Simulation summary

| Crystal | Space group | System | lab value | Method | Computed band-gap energy [eV] |
|---|---|---|---|---|---|
| YMgNi4 | F-43m | - | - | r²SCAN | 0.00 |
| rhombohedral Sr2CuO2Cl | R-3m | - | - | HSE06 | 4.19 |
| tetragonal PbCu16Be7SnSi7Te32 | P-42m | - | - | HSEsol | 0.77 |
| rhombohedral RhPd4HgCd4 | R3m | - | - | HSE06+D3 | 0.00 |
| Hg2BeBr2Cl2 | C2 | - | - | HSE06 | 3.75 |
| hexagonal Li3Ga7Ge6N16 | P63 | - | - | HSE06 | 3.57 |
| orthorhombic Ca2Ta(PO4)3 | Fddd | - | - | HSE06 | 4.80 |
| orthorhombic BeGaVO4 | Pnma | - | - | HSE06 | 2.75 |
| orthorhombic MgBe3Te4 | Pmn21 | - | - | r2SCAN+rVV10 | 2.66 |
| ScAlF6 | R-3 | - | - | r²SCAN | 7.52 |
| orthorhombic Cs4SnTe2Se2 | Pnma | - | - | HSE06 | 2.48 |
| triclinic Mo4S35 | P-1 | - | - | r2SCAN+D4 | 1.10 |
| tetragonal NaInMo2O8 | I-4 | - | - | HSE06 | 3.35 |
| Sr7Mn6O18(O2) | Amm2 | - | - | HSE06 | 2.85 |
| monoclinic NiWO4 | P2/c | - | band gap 2.97 eV (wolframite) | HSE06 | 3.95 |
| monoclinic ordered BaGe1.5Si0.5O5 | P21 | - | - | DD-r2SCANH with spin-orbit coupling | 7.39 |
| orthorhombic CdZnBeSe3 | C2221 | - | - | DD-r2SCANH with spin-orbit coupling | 3.03 |
| orthorhombic Rb3Mg3CH3Br8 | Ama2 | - | - | HSE06 | 4.56 |
| N3S4O2F | P21/c | - | - | HSE06 | 2.96 |
| orthorhombic Ca2Pd3O5 | Cmmm | start: HSE06 | - | GW (G0W0 from HSE06) | 1.31 |
| trigonal LiNi2Ge2 | P-3m1 | - | - | r²SCAN | 0.00 |
| Cd4S3Br2 | I-4m2 | - | - | r2SCAN+rVV10 | 1.93 |
| Pb26HgS27 | Fm-3m | - | - | HSE06 | 0.80 |
| trigonal Li2Ti4O9 | P-3c1 | - | - | r²SCAN | 3.56 |
| La4Cu3RhO12 | P21/c | - | - | r²SCAN | 0.28 |
| orthorhombic ordered MgSe0.5S0.5 | Pnma | - | - | SCAN | 3.25 |
| hexagonal LiBaAs | P63/mmc | - | - | r²SCAN | 1.32 |
| Ca3Cd2O5 | C2/m | - | - | r2SCAN+rVV10 | 2.30 |
| tetragonal Li3InSb2 | I-42d | - | - | r2SCAN+rVV10 | 1.11 |
| monoclinic La2YThN4 | P2/m | - | - | r²SCAN | 0.00 |
| rhombohedral MoS2 | - | - | - | DD-r2SCANH with spin-orbit coupling | 1.37 |
| orthorhombic Ga4Sb2O9 | Pbam | - | - | HSE06 | 4.05 |